Simulation summary

formula & theory & remark & result \\
\hline
LaPd3 on SiGe(110) & r2SCAN with HSE06 band edges & this method failed its lab check & electron barrier 0.74 eV; hole barrier 0.29 eV \\
SnSe$_2$/GeI$_2$ bilayer & r2SCAN+rVV10 & - & binding energy 11.23 meV/Å²; spacing 3.629 Å; interface dipole 0.085 eV \\
Yb$_3$Ge$_5$ on top of InAlAs$_2$ (110) & r2SCAN with HSE06 band edges & this method failed a lab check: a barrier's change between two contacts on one III–V crystal; this method failed a lab check: a barrier's change between two nitrides or other such compounds on Si or Ge & electron barrier 0.25 eV; hole barrier 1.11 eV \\
Y$_2$BiO$_2$ (001) on MgB$_9$N (0001) & r2SCAN+rVV10 & this method failed a lab check: work of separation & work of separation 1.93 J/m² \\
Ru on 4H-SiC(0001) & r2SCAN meta-GGA & - & interface energy 1.24 J/m² \\
CrRu on amorphous ZrO2 & r2SCAN with HSE06 band edges & a learned potential made the glass; doubtful & hole barrier 3.647 eV \\
Zr (0001) on top of YF$_3$ (111) & r2SCAN+rVV10 & this method failed a lab check: a work of adhesion's change between two substrates & work of separation 1.27 J/m²; work of adhesion (at most twice the metal's surface energy) 1.27 J/m²; contact angle 111 degrees \\
TiSi (001)/CsICl$_2$ (01$\bar{1}$2) & r2SCAN+rVV10 with HSE06 band edges & this method failed a lab check: a barrier's change between two metals on one substrate & electron barrier 2.53 eV; hole barrier 0.67 eV \\
Cmcm ZrSi2(010) on P42/nmc ZrO2(001) & r2SCAN+rVV10 & - & shortest distance across 2.11 Å; interface dipole -0.28 eV \\
interface of Ge with Al$_{0.375}$In$_{0.625}$P, strained to Ge (110) & HSE06 + SOC & - & hole barrier from the first layer into the second 1.159 eV; calculated first layer's gap 0.716 eV; calculated second layer's gap 2.075 eV \\
PaIr$_3$ (100) on LaOF (001) & r2SCAN+rVV10 & this method failed a lab check: work of separation & work of separation 2.10 J/m² \\
Ru$_3$Fe on a-Al$_2$O$_3$ & r2SCAN meta-GGA & a learned potential made the glass; this method failed a lab check: effective work function on HfO₂ & effective work function 4.458 eV \\
rhombohedral MoS$_2$ (0001) on GeSb$_2$Te$_4$ (0001) & r2SCAN+rVV10 & - & work of separation 0.28 J/m²; shortest distance across 3.55 Å; interface dipole 0.19 eV \\
ThP (100)/RbF (100) & r2SCAN+rVV10 with HSE06 band edges & this method failed a lab check: a barrier's change between two metals on one substrate & electron barrier 0.39 eV; hole barrier 7.35 eV \\
Ba$_3$V$_2$O$_8$ (01$\bar{1}$2) covered by SnO$_2$ (100) & r2SCAN+rVV10 with HSE06 band edges & - & valence offset (film less substrate) -0.81 eV; conduction offset (film less substrate) -3.30 eV \\
AlSb (110) on ZnGa$_2$O$_4$ (110) & r2SCAN+rVV10 & - & work of separation 1.54 J/m²; shortest distance across 1.80 Å; interface dipole -0.06 eV \\
Ti$_5$Si$_3$ (10$\bar{1}$0) on SrSn (010) & r2SCAN+rVV10 & - & work of separation 1.53 J/m²; shortest distance across 2.65 Å; contact potential 1.53 eV \\
amorphous Al0.5Ta0.5O1.45N0.36 on 4H-SiC & r2SCAN with hybrid band edges & a learned potential made the glass & hole barrier 1.619 eV \\
interface of InP$_{0.75}$As$_{0.25}$ with Ga$_{0.125}$In$_{0.875}$P, strained to InP (001) & HSE06 + SOC & - & electron barrier from the first layer into the second 0.126 eV; hole barrier from the first layer into the second 0.125 eV; calculated first layer's gap 1.094 eV; calculated second layer's gap 1.345 eV \\
SiB$_3$ (010) covered by ScNiSb (110) & r2SCAN+rVV10 with HSE06 band edges & - & valence offset (film less substrate) 1.30 eV; conduction offset (film less substrate) -0.53 eV \\
CuGa$_2$ on top of 4H-SiC (0001) & r2SCAN with HSE06 band edges & this method failed its lab check & electron barrier 1.46 eV; hole barrier 1.68 eV \\
W$_{0.75}$Mo$_{0.25}$Se$_2$/WTeS bilayer & HSE06 with r2SCAN's spin-orbit shift & - & calculated lower sheet's gap 1.649 eV; calculated upper sheet's gap 1.741 eV \\
ZrRh$_3$ on top of Si (110) & r2SCAN with HSE06 band edges & this method failed its lab check & electron barrier 0.58 eV; hole barrier 0.54 eV \\
Ti$_2$AlN (0001) on TeO$_3$ (01$\bar{1}$2) & r2SCAN+rVV10 & - & shortest distance across 1.96 Å; interface dipole -2.89 eV \\
SrPd$_2$ (110)/ZnTe (110) & r2SCAN+rVV10 with HSE06 band edges & this method failed a lab check: a barrier's change between two metals on one substrate & electron barrier 1.28 eV; hole barrier 0.75 eV \\
CoIn$_3$ on top of GaN (10$\bar{1}$0) & r2SCAN with HSE06 band edges & this method failed its lab check & electron barrier 1.07 eV; hole barrier 2.08 eV \\
MoRh3 on H-terminated diamond(001) & r2SCAN with HSE06 band edges & this method failed its lab check & electron barrier 4.54 eV; hole barrier 0.75 eV \\
Nb$_3$Te$_4$ (10$\bar{1}$0) on Lu$_2$WO$_6$ (001) & r2SCAN+rVV10 & - & shortest distance across 2.04 Å; interface dipole -0.05 eV \\
La$_{10}$Si$_8$O$_3$ (10$\bar{1}$0) on ZrRh$_3$ (111) & r2SCAN+rVV10 & - & work of separation 3.43 J/m²; shortest distance across 2.37 Å; contact potential -1.55 eV \\
a-Ba$_2$Y$_2$O$_5$ on an InP substrate & r2SCAN meta-GGA & a learned potential made the glass; this method failed its lab check & insulator density 4.916 g/cm³; insulator's optical permittivity 3.530 \\
MgNb$_2$O$_6$ (100) covered by Al$_6$Ge$_5$ (10$\bar{1}$1) & r2SCAN+rVV10 with HSE06 band edges & - & valence offset (film less substrate) 4.19 eV; conduction offset (film less substrate) -0.19 eV \\
Ta$_2$AlC on top of CdZnTe$_2$ (001) & r2SCAN with HSE06 band edges & this method failed its lab check & electron barrier 0.37 eV; hole barrier 1.10 eV \\